Calculations on Ge–O bond cleavage in Ge(OH)₃-OGe(OH)₃ (a cluster model of GeO₂) by OH⁻ in aqueous solution (with 2 extra explicit water molecules and 1 M etchant, via an associative route) with PBE0-D3(BJ)/SMD//B3LYP-D4 (remark: this method missed its lab check) yield a Gibbs energy of the reactant complex relative to the separated reactants (25 °C) of -39.5 kJ/mol, a Gibbs energy of the first transition state relative to the separated reactants (Ge-O forms and H transfer, 25 °C) of -16.6 kJ/mol, a Gibbs energy of the intermediate relative to the separated reactants (adduct, 25 °C) of -36.7 kJ/mol, a Gibbs energy of the second transition state relative to the separated reactants (Ge-O breaks, 25 °C) of -8.3 kJ/mol and a Gibbs energy of the product complex relative to the separated reactants (25 °C) of -31.1 kJ/mol.
With HSE06, we obtain for N on O's site next to a vacancy of Al in theta-Al2O3 (C2/m) (charge 0, spin 1, on the Al site with 4 O at a mean 1.77 Å and the O site with 3 Al at a mean 1.83 Å, about Cs symmetry, nucleus: Al with 4 O at 1.76 to 1.84 Å and 1 N at 2.30 Å, 2.3 Å from the atom with the most spin, mean of 2 alike) (remark: the isotropic part lacks core polarization) a principal ²⁷Al hyperfine value (smallest in size) of -0.67 MHz, a principal ²⁷Al hyperfine value (middle in size) of -5.98 MHz and a principal ²⁷Al hyperfine value (largest in size) of -6.10 MHz.
Calculations on S on O's site next to Zn on Ga's site in β-Ga2O3 (C2/m) (charge +3, on the Ga site with 6 O at 1.94 to 2.08 Å and the O site with 4 Ga at 1.87 to 2.07 Å) with r2SCAN yield a Bader charge of O (one atom 2.0 Å from the defect's centre) of -1.28 e, a Bader charge of O (one atom 2.1 Å from the defect's centre) of -1.28 e, a Bader charge of O (mean over 2 atoms 2.3 Å from the defect's centre) of -1.29 e, a Bader charge of O (one atom 2.7 Å from the defect's centre) of -1.27 e, a Bader charge of Ga (mean over 2 atoms 2.9 Å from the defect's centre) of 1.95 e and a Bader charge of O (one atom 3.0 Å from the defect's centre) of -1.28 e.
Calculations on O on As's site in luzonite Ga3AlAs4 (P-43m) (an ordered alloy) with r2SCAN with HSE06 band edges (remark: a further charge may be stable; this method missed its lab check) yield a highest stable charge of 1 e and a lowest stable charge of -1 e.
Calculations on the point defect Ag(Si) in β-Si₃N₄ (charge -2, spin 1/2, about Cs symmetry, nucleus: Si with 4 N at 1.65 to 1.76 Å, 3.14 Å from the atom with the most spin, mean of 2 alike) with r2SCAN on HSE06 geometries yield a net spin on the atom (in its Voronoi cell) of 0.005 electrons.
Calculations on Se on Si's site next to interstitial F in diamond cubic Si (Fd-3m) (charge 0, spin 1/2, about Cs symmetry, nucleus: Si with 4 Si at 2.36 to 2.37 Å, 5.83 Å from the atom with the most spin, mean of 6 alike) with r2SCAN on HSE06 geometries (remark: probably depends on the cell's size; sensitive to the k-mesh) yield a net spin on the atom (in its Voronoi cell) of 0.006 electrons.
With rev-vdW-DF2, we obtain for SiH₃CH₃* → CH₃* + SiH₃* on silicon-terminated tetragonal MoSi₂(112) with 2.4 preadsorbed (CH₃)₃CN/nm² (supercell area of 1.65 nm²) (remark: not checked against measurements) a reaction energy (each species adsorbed separately) of -0.43 eV.
Calculations on indium- and yttrium-codoped wurtzite AlN, with 4.17% and 4.17% of cation sites occupied, respectively (unstressed, one Al₄₄In₂Y₂N₄₈ SQS, uniform polarity inversion across the flat-layer hexagonal state) with PBEsol (remark: not checked against measurements) yield a switching barrier of 204.6 meV per formula unit, an energy of the reversed state relative to the start, with the dopants left in place of 2.3 meV per formula unit and a spontaneous polarization (half the charge switched along c) of 128.9 μC/cm².